Simulation summary

When a bilayer of ZrSSe (S-Zr-Se from the bottom) on ZrS2 in AbC AbC stacking (sites lettered from the bottom, anions in capitals, strained to a common lattice) is calculated with HSE06 on r²SCAN+rVV10 geometries (remark: not checked against measurements), the zone-center VBM energy with the top-side vacuum level set to zero is -6.413 eV, the contribution of layer 1 from the bottom to the valence band maximum is 0.00 %, the contribution of layer 2 from the bottom to the valence band maximum is 100 %, the conduction band edge at M with respect to the vacuum level above the slab is -5.120 eV, the layer 1 character of the conduction-band minimum (bottom layer = 1) is 72 % and the layer 2 character of the conduction-band minimum (bottom layer = 1) is 28 %.
When the band of the symmetric Hf-O stretch of O bonded to C and Hf (one mode per cell) at the reacting site after the step O-Hf(OMe)3* → O-HfH(OMe)2* + H2C=O (earlier: Hf(OMe)4 monomer binds at O-H and loses OMe as MeOH) on SiO2(101) (α-cristobalite, 4.9 single silanols/nm²) (lateral cell size 1.6 nm²) is calculated with rev-vdW-DF2 (remark: not checked against measurements; the product may have lower forms; less sure, as it couples to atoms that were held), the out-of-plane IR intensity per cell is 2.4 km/mol.
When Mn on a lattice site (MnGe) in diamond-cubic Ge (at the measured lattice, charge -1, spin 2, about Cs symmetry, nucleus: Ge with 4 Ge at 2.43 to 2.46 Å, 4.02 Å from the atom with the most spin, mean of 2 alike) is calculated with DD-PBE0 on HSE06 geometries (remark: the isotropic part lacks core polarization), the ⁷³Ge isotropic HF parameter a is -3.94 MHz and the ⁷³Ge anisotropic hf coupling A_aniso (A∥ = A_iso + 2A_aniso) is -0.16 MHz.
When the gas-phase dissociation AcOnBu → nBu + OAc (parent molecule: butyl acetate) is calculated with CCSD(T)//ωB97X-D3(BJ) (remark: not checked against measurements), the energy required to break the bond at T = 0 K is 3.85 eV.
We ran HSE06 ΔSCF on r²SCAN geometries on the Ga–O complex (GaSi–OC) in 4H-SiC (4H polytype, charge -1, on the C site with 4 Si at 1.89 Å and the Si site with 4 C at 1.89 to 1.90 Å, atom: Ga with 3 C at 1.98 to 2.08 Å and 1 O at 2.25 Å, part of the defect) (remark: such values missed their lab check, which had only other elements) and found that its Ga 2p core-level binding energy shift relative to substitutional Ga on the Si site in charge state -1 is 0.13 eV.
When GeTe (#160) (polar rhombohedral structure, in biaxial tension in (11-20), equal strains in the plane, free along its normal) is calculated with DFT-r2SCAN (remark: past the first instability in r2SCAN), the stiffness of the softest long-wavelength acoustic mode at 8% biaxial strain is -3.4 GPa and the stiffness of the softest long-wavelength acoustic mode at 10% biaxial strain is -5.6 GPa.
When Pt at the Ti position (PtTi) in antiferrodistortive SrTiO3 (charge -1, spin 1/2, about C1 symmetry, nucleus: Ti with 6 O at 1.81 to 2.06 Å, 3.94 Å from the atom with the most spin) is calculated with PBEsol on HSE06 geometries (remark: hardly checked against measurements for such a metal; some of the distortion may be the host's own), the ⁴⁷Ti isotropic hyperfine coupling constant is -6.69 MHz and the dipolar hyperfine constant T for ⁴⁷Ti (A∥ = a_iso + 2T) is -2.11 MHz.
When the reaction Ru(EtCp)(dmpd)* → Ru(cyclo[C(CH2CH3)CCHCHCH])(dmpd)* + H* on Ru(10-15) precovered with 1.2 (EtCp) per nm² (1.69 nm² cell, dmpd: 2,4-dimethylpentadienyl) is calculated with rev-vdW-DF2, the length of the breaking C-H bond in the transition state is 1.52 Å, the imaginary frequency of the transition state (magnitude, rigid slab) is 749 cm-1, the total net Bader charge of the adsorbed species in the TS geometry is -0.61 e and the ZPE(TS) − ZPE(reactant state) is -0.23 eV.
We ran ωB97M-V//ωB97X-D3(BJ) on the gas-phase formation of Sn(CH3)(OH)3 and CH4 from Sn(CH3)2(OH)2 and H2O by protonolysis and found that its enthalpy of reaction at 298 K is -46.8 kJ mol⁻¹, its ΔG of reaction at 100 °C and 1 bar is -41.2 kJ mol⁻¹, its ΔG of reaction at 200 °C and 1 bar is -39.7 kJ mol⁻¹, its ΔG of reaction at 300 °C and 1 bar is -38.3 kJ mol⁻¹ and its ΔG of reaction at 400 °C and 1 bar is -36.8 kJ mol⁻¹.
We ran transition-state theory on rev-vdW-DF2//r²SCAN+rVV10 on the reaction H2O(g) → OH* + H* (dissociative adsorption) at facing atoms of two dimer rows (bare Si and bare Si) on clean Si(001)-2×1 (2.36 nm² cell) (remark: r2SCAN+rVV10 missed its lab check on barriers; a state with two lone dangling bonds may have a lower, spin-polarized form) and found that its decadic logarithm of the rate of passage over the barrier (s⁻¹ per empty site) starting from gas at 1 Torr and 400 °C is 3.8, its decadic logarithm of the rate of passage over the barrier (s⁻¹ per empty site) starting from gas at 1 Torr and 600 °C is 3.5, its decadic logarithm of the rate of passage over the barrier (s⁻¹ per empty site) starting from gas at 1 Torr and 800 °C is 3.4, its decadic logarithm of the rate of passage over the barrier (s⁻¹ per empty site) starting from gas at 1 Torr and 1000 °C is 3.4, its base-10 log of the elementary-step rate constant, in s⁻¹, from the adsorbed initial state at 400 °C is 8.8 and its base-10 log of the elementary-step rate constant, in s⁻¹, from the adsorbed initial state at 600 °C is 9.8.
When a Ga atom (neighbours O at 1.84, 1.85, 1.88, 1.95 and 2.07 Å; nearest metal Ga at 2.84 Å) in amorphous InGaO_x (In/Ga = 1/2) (defect-free, melt-quenched sample 4) is calculated with LAK ΔSCF on r²SCAN geometries (remark: not checked against measurements; a learned potential made the glass), the core-electron binding energy shift ΔCEBE of Ga 2p from the Ga mean in the defect-free film is -0.19 eV.
We ran rev-vdW-DF2 on the reaction RuCp2* → Ru(cyclo[CCHCHCHCH])(Cp)* + H* on Al-terminated RuAl(100) precovered with 16.1 H per nm² (simulation cell of 1.61 nm² in the surface plane) (remark: this method missed its lab check on clean surfaces' barriers; the barrier may be too high, as the path starts above the reactants' lowest state; the barrier may be too low, as DFT didn't follow the whole path; it binds differently on the clean surface) and found that its TS energy shift, covered minus clean surface, gas-referenced is -1.27 eV.
When the etch step *InCl + HCl(g) → *InCl-Cl + H (on 1 O) (HCl splitting its H-Cl bond; once the site has reacted with 1 HCl) on clean (111) face of In2O3 in the bixbyite structure (periodic slab with a lateral area of 1.78 nm²) is calculated with HSE06-D3(BJ)//r²SCAN+rVV10 (remark: not checked against measurements; other bonds change too; the product isn't quite the equation's), the E(product) − E(separated reactants) is -1.35 eV.
We ran DFT-HSE06 on the Hf–vacancy complex (HfLa–VLa) in hexagonal La2O3 (ground-state configuration in each charge state) (remark: an unsure charge correction; not checked against measurements) and found that its relaxation volume ΔV_rel of the -3 charge state, Fermi energy at the valence band edge is 7.3 Å³ and its charge-state -3 relaxation volume, Fermi level pinned to the conduction band edge is 4.8 Å³.
When the F–vacancy complex (FO–VY) in C-type Y2O3 (charge -1, spin 1/2, on the Y site with 6 O at a mean 2.28 Å, about C1 symmetry, nucleus: O with 3 Y at 2.15 to 2.21 Å, 3.19 Å from the atom with the most spin) is calculated with DFT-HSE06 (remark: this charge is never the stable one), the a_iso(¹⁷O) is -3.21 MHz, the anisotropic part b of the ¹⁷O hyperfine interaction (A∥ = a_iso + 2b) is -3.94 MHz, the ¹⁷O quadrupolar coupling constant CQ is -1.38 MHz, the EFG asymmetry parameter η is 0.15, the spin density integrated over the atom's Voronoi cell is 0.022 electrons and the s-orbital spin population in the atom's PAW sphere is 0.001 electrons.
We ran DFT-r2SCAN on an O atom (bonded to 1 In, 1 Ga and 2 Zn; 3.88 Å from the defect) at interstitial H (charge -1; as H on metal; nearest metals In at 1.9 Å, In at 2.2 Å, In at 2.7 Å, In at 2.8 Å and Ga at 2.9 Å) in amorphous In-Ga-Zn oxide (In:Ga:Zn = 3:2:1) (remark: such values missed their lab check; a learned potential made the glass; usually not the lowest form at this charge) and found that its C_Q (e²qQ/h) of ¹⁷O is 2.63 MHz and its EFG asymmetry parameter η is 0.84.